Calculated properties

Within r2SCAN, ordered PbS0.625Se0.125Te0.25 (space group #10) is found to have a unit cell dimension a of 7.526 Å, a lattice constant b of 4.346 Å and a unit-cell edge length c of 14.39 Å.

Within r2SCAN, Au substituting for Pd (site 1 of 2) in La8PtPd5 (space group I-4) (1 in 10) is found to have a unit cell dimension a of 9.220 Å, a unit-cell edge length c of 9.171 Å, an average distance from the dopant site to its 4 nearest neighbors of 3.029 Å and a change in average atomic volume of 0.585 %.

Mg2Sc2Au2AgZn (space group #115) was studied in r2SCAN, where its unit cell dimension a equals 4.694 Å and its unit-cell edge length c equals 6.611 Å.

Ni substituting for Co in ZrIrCo4 (space group F-43m) (1 in 16) was studied in PBEsol, where its unit cell dimension a equals 6.691 Å, its average distance from the dopant site to its 6 nearest neighbors equals 2.380 Å and its change in average atomic volume equals -0.038 %.

Phosphorus substituting for sulfur (P(S)) in CsAu3S2 (space group #164) (1 of 12 replaced) was studied in HSE06, where its unit cell dimension a equals 6.469 Å, its unit-cell edge length c equals 5.562 Å, its average distance from the dopant site to its 3 nearest neighbors equals 2.268 Å and its change in average atomic volume equals 1.604 %.

K2TlSbCl6 (space group R3) was studied in r2SCAN, where its unit cell dimension a equals 7.729 Å and its unit-cell edge length c equals 19.52 Å.

Iron substituting for platinum (Fe(Pt)) (next to 12 Pt) in CrPt7 (space group #225) (14.3% Fe substitution) was studied in PBEsol, where its unit cell dimension a equals 7.722 Å, its average distance from the dopant site to its 12 nearest neighbors equals 2.730 Å and its change in average atomic volume equals -2.730 %.

Titanium substituting for manganese (Ti(Mn)) in CrMn2Si (space group #225) (1 of 16 replaced) was studied in r2SCAN, where its unit cell dimension a equals 5.581 Å, its average distance from the dopant site to its 8 nearest neighbors equals 2.495 Å and its change in average atomic volume equals 1.745 %.

Within r2SCAN, phosphorus substituting for nitrogen (P(N)) (next to 3 Nb and 3 V) in Nb3V2N5 (space group #187) (1 of 20 replaced) is found to have a unit cell dimension a of 2.903 Å, a unit-cell edge length c of 14.02 Å, an average distance from the dopant site to its 6 nearest neighbors of 2.290 Å and a change in average atomic volume of 2.561 %.

Ga substituting for Mo in A15 Mo3Ge (space group Pm-3n) (1 in 24) was studied in PBEsol, where its unit cell dimension a equals 4.908 Å, its average distance from the dopant site to its 14 nearest neighbors equals 2.859 Å and its change in average atomic volume equals 0.236 %.

P substituting for S in BaAu2SnS4 (space group I222) (1 in 16) was studied in r2SCAN, where its unit cell dimension a equals 6.628 Å, its lattice constant b equals 7.702 Å, its unit-cell edge length c equals 8.292 Å, its average distance from the dopant site to its 2 nearest neighbors equals 2.392 Å and its change in average atomic volume equals -1.301 %.

Gallium substituting for aluminum (Ga(Al)) (13-fold site) in LaIr2PdAl4 (space group #166) (1 of 16 replaced) was studied in r2SCAN, where its unit cell dimension a equals 4.237 Å, its unit-cell edge length c equals 27.25 Å, its average distance from the dopant site to its 13 nearest neighbors equals 2.797 Å and its change in average atomic volume equals 0.074 %.

Zinc substituting for tin (Zn(Sn)) in Ni3Sn (space group #194) (1 of 6 replaced) was studied in r2SCAN, where its unit cell dimension a equals 5.214 Å, its unit-cell edge length c equals 4.175 Å, its average distance from the dopant site to its 12 nearest neighbors equals 2.569 Å and its change in average atomic volume equals -1.970 %.

Within r2SCAN, Mg4IrPdGe2 (space group #187) is found to have a unit cell dimension a of 4.325 Å and a unit-cell edge length c of 8.641 Å.

Within PBEsol, EuSnF7 (space group #4) is found to have a unit cell dimension a of 6.047 Å, a lattice constant b of 5.805 Å, a unit-cell edge length c of 8.265 Å, a D_calc of 4.737 g cm⁻³, a mean nearest-neighbour (NN) spacing of 2.026 Å and an interaxial angle β in the conventional cell of 102.7 degrees.

Tungsten substituting for tantalum (W(Ta)) in K3ScTa2O9 (space group #164) (1 of 6 replaced) was studied in r2SCAN, where its unit cell dimension a equals 5.716 Å, its unit-cell edge length c equals 7.017 Å, its average distance from the dopant site to its 6 nearest neighbors equals 1.929 Å and its change in average atomic volume equals -0.788 %.

Lead substituting for molybdenum (Pb(Mo)) in MoNi7 (space group #225) (1 of 4 replaced) was studied in r2SCAN, where its unit cell dimension a equals 7.127 Å, its average distance from the dopant site to its 12 nearest neighbors equals 2.607 Å and its change in average atomic volume equals 2.092 %.

Indium substituting for gallium (In(Ga)) in LaPd4Ga (space group #65) (1 of 6 replaced) was studied in r2SCAN, where its unit cell dimension a equals 5.607 Å, its lattice constant b equals 8.799 Å, its unit-cell edge length c equals 4.465 Å, its average distance from the dopant site to its 8 nearest neighbors equals 2.700 Å and its change in average atomic volume equals 1.169 %.

Cd substituting for Ta in TaAs (space group I41md) (1 in 18) was studied in r2SCAN, where its unit cell dimension a equals 3.459 Å, its unit-cell edge length c equals 11.75 Å, its average distance from the dopant site to its 6 nearest neighbors equals 2.713 Å and its change in average atomic volume equals 1.266 %.

Sc2SnN (space group #194) was studied in PBEsol, where its unit cell dimension a equals 3.260 Å and its unit-cell edge length c equals 14.36 Å.

HfTaSeTe3 (space group #6) was studied in r2SCAN+rVV10, where its unit cell dimension a equals 6.533 Å, its lattice constant b equals 3.764 Å, its unit-cell edge length c equals 6.720 Å, its D_calc equals 8.254 g cm⁻³, its mean nearest-neighbour (NN) spacing equals 2.719 Å and its average distance from Te to its 3 nearest neighbors equals 2.832 Å.

WTiC2 (space group #25) was studied in r2SCAN, where its unit cell dimension a equals 2.781 Å, its lattice constant b equals 2.954 Å and its unit-cell edge length c equals 5.166 Å.

Niobium substituting for scandium (Nb(Sc)) in Sc4Rh7Ge6 (space group #229) (1 of 8 replaced) was studied in r2SCAN, where its unit cell dimension a equals 8.108 Å, its average distance from the dopant site to its 12 nearest neighbors equals 2.869 Å and its change in average atomic volume equals -0.520 %.

Within r2SCAN, Sn substituting for Al in Zr5AlPb2 (space group C2/c) (1 in 4) is found to have a unit cell dimension a of 12.64 Å, a lattice constant b of 11.34 Å, a unit-cell edge length c of 5.604 Å, an average distance from the dopant site to its 10 nearest neighbors of 2.951 Å and a change in average atomic volume of 0.690 %.